First-principles data

When the gas-phase dissociation SeH(OiPr) → Se(OiPr) + H is calculated with ωB97M-V//ωB97X-D3(BJ) (remark: not checked against measurements), the BDE(0 K) is 2.89 eV.

When the gas-phase dissociation HCO → CO + H is calculated with PBE0-D3(BJ)//ωB97X-D3(BJ) (remark: not checked against measurements), the BDE(0 K) is 0.86 eV.

When the gas-phase dissociation MoO2Cl(OiPr) → MoO2Cl + OiPr is calculated with B2GP-PLYP-D3(BJ)//ωB97X-D3(BJ) (remark: not checked against measurements), the BDE(0 K) is 4.53 eV.

We ran B2GP-PLYP-D3(BJ)//ωB97X-D3(BJ) on the gas-phase dissociation Ti(MeCp)F3 → Ti(MeCp)F2 + F (remark: not checked against measurements) and found that its BDE(0 K) is 5.43 eV.

When the gas-phase dissociation C6H5F → Ph + F (parent molecule: fluorobenzene) is calculated with CCSD(T)//ωB97X-D3(BJ) (remark: not checked against measurements), the BDE(0 K) is 5.41 eV.

When the gas-phase dissociation ZrCl(NH2)2 → ZrCl(NH2) + NH2 is calculated with ωB97M-V//ωB97X-D3(BJ) (remark: not checked against measurements; a ground state's spin is unsure), the BDE(0 K) is 4.59 eV.

We ran PBE0-D3(BJ)//ωB97X-D3(BJ) on the gas-phase dissociation ZrCl2(NMe2) → ZrCl2 + NMe2 (remark: not checked against measurements) and found that its BDE(0 K) is 4.02 eV.

When the gas-phase dissociation acac → CH3C(O)CHCO + CH3 (parent molecule: the neutral radical of the acetylacetonato ligand) is calculated with CCSD(T)//ωB97X-D3(BJ) (remark: not checked against measurements), the BDE(0 K) is 1.22 eV.